Within PBE0, CuSr6Ba23O30 in P1 (remark: the magnetic order is undecided) is found to have a largest local moment of 0.68 μB and a magnetization of 0.01 T.
The (001) face of Mo2NiO7 in P-1 was studied in r2SCAN+U+rVV10, where its IP equals 8.62 eV.
CdMg2TeSe2 in Imm2 was studied in r²SCAN, where its volume per atom equals 29.2 Å^3/atom.
Within r2SCAN+rVV10, AlPd2Li in I4/mmm is found to have a volume per atom of 13.2 Å^3/atom.
Within G₀W₀@r2SCAN (with r2SCAN's spin-orbit coupling added), Rb2AgVSe4 in Fddd is found to have a computed Eg^dir (G0W0+SOC) of 2.41 eV and a computed minimum direct gap minus fundamental gap from G0W0 with spin-orbit coupling of 0.12 eV.
Within r2SCAN+rVV10, the (11-20) face of BaSe2 in P6_3/mmc (atoms: as cut) is found to have a VBM depth below vacuum (semi-local functional) of 4.39 eV and an electron affinity (semilocal DFT) of 2.62 eV.
Within r2SCAN+rVV10, GaKBr4 in R3c is found to have a D_calc of 3.58 g/cm3, an E_compound − E_competing phases of -84 meV/atom and a cohesive energy per atom of 3.00 eV/atom.
Within derived from HSE06, and from the study of doping limits (r2SCAN+rVV10, against HSE06's band edges), ordered Mg0.2Cd0.8Se in I-4 is found to have a separation of the n-type and p-type Fermi-level pinning energies of 2.55 eV.
Within r2SCAN+rVV10, ordered Hg0.8Cd0.2Te0.2Se0.8 in I-4m2 is found to have a computed Eg of 0.00 eV.
Within r²SCAN, TcTa6USr16O24N8 in P1 is found to have a computed Eg of 1.25 eV.
The (10-1) face of CuNaO2 in C2/m was studied in r2SCAN+U+rVV10, where its IP equals 5.83 eV.
Ga2BeO4 in Pnma was studied in HSE, where its ΔEf equals -2.21 eV/atom.
Within r²SCAN, W2Ca9O9 in P4/nmm is found to have a largest local moment of 0.33 μB and a min(E_non-FM) − EFM of 10 meV per magnetic atom.
Within r²SCAN, CuNa4KP2 in R-3m is found to have a net spin moment of 0.00 μB per atom.
Lu17Al15O48 in P-1 was studied in HSEsol, where its computed energy gap including spin-orbit interaction equals 7.30 eV, its D_calc equals 8.67 g/cm3 and its E_compound − E_competing phases equals 24 meV/atom.
TaCrB2 in Cmcm was studied in r²SCAN, where its computed Eg equals 0.00 eV.
Within HSE06 with spin-orbit coupling, AlBeHgCuTe4 in Pc is found to have a computed Eg of 1.58 eV.
Al4Cu3YO12 in Im-3 was studied in B3LYP, where its computed Eg equals 3.18 eV.
HgBe4Po4Te in I-4 was studied in r²SCAN, where its bulk modulus equals 48 GPa.
W35C36 in Cm was studied in r²SCAN, where its ΔEf equals -0.05 eV/atom.
Within r²SCAN, Cu6CsP2 in P4/mmm is found to have a ΔEf of -0.19 eV/atom.
Within r²SCAN, the (100) face of ordered GaAs0.25P0.75 in P-43m is found to have a γ_surf of 1.15 J/m2.
MgAl2Sb4I8 in P-3m1 was studied in r2SCAN+rVV10, where its rigidity modulus equals 10 GPa and its Young's modulus E equals 26 GPa.
As2O5 in P2_1/c was studied in r2SCAN+rVV10, where its computed minimum direct band gap equals 2.29 eV.
Within GGA-PBEsol, Ti4Na2O9 in C2/m is found to have a net spin moment of 0.00 μB per atom.
W3ZrNiO12 in R-3 was studied in HSE, where its computed Eg equals 5.03 eV.
Zr2Ag3O6 in P-31m was studied in r²SCAN, where its computed Eg equals 0.00 eV.
Within r2SCAN+rVV10, Sn5O8 in Pca2_1 is found to have a net spin moment of 0.00 μB per atom.
Within GGA-PBEsol, ordered Zr0.5Ti0.5Ge0.5Si1.5 in C2 is found to have a ΔEf of -0.60 eV/atom.
Within r²SCAN, Co2ReSc12Si2Sb in Immm is found to have a ΔEf of -0.48 eV/atom.
The (001) surface of Ba3Pb2O3 in I4/mmm was studied in r²SCAN, where its ΔE_ads of undissociated H2 at the r²SCAN level equals -0.09 eV.
The (11-20) face of Nb9O in P-3m1 was studied in r²SCAN, where its γ_surf equals 2.01 J/m2.